First-principles data

r²SCAN predicts that Si substituting for Ti at the metastable form of the coincidence interface of C54 TiSi2(001) with N-terminated TiN(111) (one antisite atom per 1.38 nm², matched at 7:19 surface cells, rotated by 4.2°, TiN strained by -3.1% and -3.6%, with a the shortest axis and c the longest) (remark: not checked against measurements; an idealized interface, with no sites tried inside the TiN; the clean interface may be only metastable; the fracture surfaces are metastable; the host has moments that may be an artifact; the conductor would break within itself first) has a free-surface segregation energy from a substitutional site in bulk TiSi2 (negative if bound) (antisite atom on the TiSi2 fracture surface) of -4.43 eV.
ωB97M-V/SMD//B3LYP-D4 with no outer waters gives the [La(NH2OH)(H2O)7]3+ cation in aqueous media (dodecahedral, singlet, ligand bound by 1 O on N, protonated at amine N; ligand, in any protonation state: hydroxylamine) a Wiberg bond order from La to the ligand's O on N of 0.45, a lowest Wiberg bond order from La to water of 0.23 and a highest Wiberg bond order from La to water of 0.26.
scalar-relativistic r2SCAN predicts that a neutral N atom interacting with a neutral Ar atom in vacuum (lowest electronic state found, classical scattering by the repulsive part of the potential, Ar striking N at rest, by laboratory energy) (remark: not checked against measurements) has a nuclear stopping cross section (at 385 eV) of 304 eV Å², a nuclear stopping cross section (at 1156 eV) of 522 eV Å², a nuclear stopping cross section (at 3852 eV) of 716 eV Å² and a nuclear stopping cross section (at 11556 eV) of 840 eV Å².
transition-state theory on r2SCAN+rVV10 predicts that the reaction O-H* + Si2Cl6 → O-Si(SiCl3)Cl2* + HCl (first ligand exchange; SiCl3 = trichlorosilyl) on hydroxylated α-Al2O3(0001) surface (15.3 bridging OH nm⁻²) (1.37 nm² cell) (remark: this method missed its lab check on barriers; a more strongly bound state lies off this path) has a log10 of the rate constant of crossing the barrier in s⁻¹ (from the adsorbed state, 100 °C) of 2.3, a log10 of the rate constant of crossing the barrier in s⁻¹ (from the adsorbed state, 200 °C) of 4.4, a log10 of the rate constant of crossing the barrier in s⁻¹ (from the adsorbed state, 300 °C) of 5.8 and a log10 of the rate constant of crossing the barrier in s⁻¹ (from the adsorbed state, 400 °C) of 6.7.
r²SCAN gives a free-standing 0.55 nm diameter [001] nanowire of titanium monosilicide [Pnma, #62] (8 atoms per repeat, as Ti4Si4, 300 K, current along the wire) (remark: not checked against measurements; magnetic here, unlike the bulk, perhaps spuriously; very sensitive to the Fermi level) a ballistic conductance of 1.48 G₀, a ballistic conductance per cross-sectional area of 0.484 ×10¹⁵ S/m², a ratio to the bulk's ballistic conductance per area of 2.09, a ratio to the bulk's conductivity (at the same constant relaxation time) of 1.54 and a share of the ballistic conductance in the majority spin channel of 100 %.
r2SCAN+rVV10 predicts that polar orthorhombic (Pca21) Hf0.5Zr0.5O2 with La on 6.25% of the cation sites and compensating vacancies on 1.56% of the O sites ((001) film at -3% biaxial strain, one quasi-random Hf15Zr15La2O63 cell, single domain, axis 1 the long one and 3 along the polarization as counted from fluorite) (remark: functionals disagree widely) has a clamped-ion piezoelectric constant e33 of 0.61 C/m² and an internal-strain part of the piezoelectric constant e33 of -1.09 C/m².
r2SCAN + a Boltzmann size-effect model gives ZrSi2-type LuGe2 ((100) top surface, current along [001], single crystal with fully diffuse surfaces) (remark: not checked against measurements; its bulk resistivity comes from a calculation that missed its lab check) a square-wire resistivity at 295 K (5 nm wide) of 33.3 μΩ cm, a square-wire resistivity at 295 K (10 nm wide) of 24.4 μΩ cm and a square-wire resistivity at 295 K (20 nm wide) of 20.1 μΩ cm.
rev-vdW-DF2//r2SCAN+rVV10 gives the reaction MoF6 → MoF5* + F* (dissociative adsorption) on W(110) clean surface (1.13 nm² cell) (remark: not checked against measurements) a reaction energy (from the separated reactants to the product, at the best site found) of -4.47 eV.
r²SCAN predicts that a Cl–F defect pair (Cl(O)–F(i)) in monoclinic zirconia (charge 0, on the O site with 3 Zr at 2.05 to 2.16 Å) (remark: such values missed their lab check) has an initial-state O 1s binding-energy shift from the perfect crystal (one atom 3.3 Å from the defect's centre) of -0.15 eV, an initial-state O 1s binding-energy shift from the perfect crystal (one atom 3.8 Å from the defect's centre) of -0.14 eV, an initial-state O 1s binding-energy shift from the perfect crystal (one atom 3.9 Å from the defect's centre) of -0.04 eV and an initial-state O 1s binding-energy shift from the perfect crystal (mean over 2 atoms 4.3 Å from the defect's centre) of 0.24 eV.
LAK on r2SCAN geometries predicts that a Zn atom (bonded to 4 O at 1.91 to 2.03 Å) in low-density a-InGaZnO4 model with ρ = 4.75 g·cm⁻³ (defect-free, quenched sample 7) (remark: such values missed their lab check; a learned potential made the glass) has a quadrupole coupling C_Q of ⁶⁷Zn of 31.3 MHz.
rev-vdW-DF2 predicts that PtF6_ad → PtF5_ad + F_ad on PtSi (011) (Si-terminated, axes b < a < c) (remark: this method missed its lab check; it probably has a faster way to split; further bonds break past the saddle) has an activation barrier from the adsorbed reactant of 0.02 eV and an energy of the transition state relative to the gas-phase reactant of -6.39 eV.
RPBE-D3//r2SCAN+rVV10 gives H2S on α-cristobalite SiO2(101) with 4.9 Cl/nm² (coverage 0.61 per nm², intact) (remark: not checked against measurements) an adsorption energy (negative if bound) of -0.18 eV.
PW6B95-D3(BJ)//ωB97X-D3(BJ) gives the gas-phase reaction Si(CH3)3(NHSi(CH3)3) + Si(NH2)4 → Si(CH3)3(NHSi(NH2)3) + Si(CH3)3(NH2) (second reactant: a molecular model of an amino group; surface modeled: silicon nitride) (remark: not checked against measurements) a reaction enthalpy at 298 K of 1.7 kJ/mol.
HSE06 ΔSCF on r2SCAN+rVV10 geometries predicts that a C atom (in C2H4O; bonded to 3 H and C) of reacted MeCHO (inserted into a surface Si-Si bond) on silicon (100) surface (2×1) whose dimers each carry one hydrogen atom and one OH group, with all the groups on the same side of the row (coverage 0.85 per nm²) (remark: other products may be lower) has a core-level C 1s binding energy (from the vacuum level of the adsorbate-free surface, calibrated to one measured line) of 289.37 eV.
r²SCAN predicts that wurtzite AlN with Mg on 12.5% of the cation sites and Zr on 12.5% of the cation sites (stress-free, one quasi-random Al36Mg6Zr6N48 cell) has a static permittivity perpendicular to c (at fixed strain) of 9.03 and a static permittivity along c (at fixed strain) of 12.74.
optB88-vdW//rev-vdW-DF2 gives *SiHCl2 → *SiHCl + *Cl on Mo5Si3(110) (Si-terminated) (remark: the same calculation in rev-vdW-DF2 missed its lab check) an activation barrier from the adsorbed reactant of 0.84 eV.
PBEsol on r2SCAN geometries gives amorphous Al2SiO5 with one added Mg atom (charge 0, mean over cells' lowest sites) (remark: not checked against measurements; a learned potential made the glass) a solution energy (against bulk Mg) of -0.19 eV and a solution energy (against a free Mg atom) of -1.90 eV.
ωB97X-D3(BJ) gives the transition state of the gas-phase silylation Hf(N(CH3)2)4 + SiH4 → Hf(N(CH3)2)3(SiH3) + HN(CH3)2 (singlet path) a H-N distance (forming bond) of 1.36 Å and a H-N Mayer bond order (forming bond) of 0.31.
HSE06 on r2SCAN geometries gives an O atom (bonded to 1 In and 3 Zn; 3.61 Å from the defect) at an O vacancy (charge 0; the missing O was bonded to 1 In, 1 Ga and 1 Zn; nearest metals Ga at 1.6 Å, Zn at 1.7 Å, In at 2.3 Å, In at 3.0 Å and Zn at 3.1 Å) in amorphous oxide with a metal composition of In:Ga:Zn = 4:2:3 (remark: such values missed their lab check; a learned potential made the glass) a quadrupole coupling C_Q of ¹⁷O of 2.59 MHz.
PBE0-D3(BJ)/SMD//B3LYP-D4 with no outer waters gives the aqueous conversion of [Ge(C2H3O2)(OH)3(H2O)] (trigonal bipyramidal, singlet, ligand bound by 1 carboxyl O) to [Ge(C2H3O2)(OH)3] (tetrahedral, singlet, ligand bound by 1 carboxyl O) (balanced by liquid water; ligand, in any protonation state: acetate) (remark: not checked against measurements) a standard Gibbs energy change at 25 °C of -17.8 kJ/mol.
scalar-relativistic Hartree-Fock gives an isolated pair of neutral Zn and Se atoms (lowest electronic state found, spin-unrestricted) (remark: unlike r2SCAN's) a net number of unpaired spins (2 Å apart) of 2 and a net number of unpaired spins (2.2 Å apart) of 2.
transition-state theory on r2SCAN+rVV10 gives the reaction NH2* + H* → NH3(g) (recombinative desorption) at two neighbouring top atoms (Sc-NH2 and Ga-H) on H-passivated GaN(0001), except at the reaction site (H on three top atoms in four, 1.05 nm² cell) (remark: this method missed its lab check on barriers; the products lie above the transition state; the surface rearranged as it relaxed) a log10 of the rate constant of crossing the barrier in s⁻¹ (700 °C) of 2.7, a log10 of the rate constant of crossing the barrier in s⁻¹ (900 °C) of 4.7 and a log10 of the rate constant of crossing the barrier in s⁻¹ (1100 °C) of 6.0.
PBE0-D3(BJ)//ωB97X-D3(BJ) gives the gas-phase protolysis Ir(C2H4)2Cp + HI → Ir(C2H4)2I + CpH (remark: the same calculation in ωB97M-V missed its lab check on transition metals' reaction enthalpies) a reaction enthalpy at 298 K of 90.0 kJ/mol.
scalar-relativistic r2SCAN predicts that an isolated neutral Ba atom (lowest spin-unrestricted state found) has a net number of unpaired spins of 0.00 and a highest occupied orbital energy of -3.21 eV.